Computed values

crystal  space group  system  functional  ΔE<sub>f</sub> [eV]
CdZnSeTe  R3m, #160  neutral Zn on the Te site, 28-atom supercell, referenced to the pure elements  DFT-r2SCAN  2.4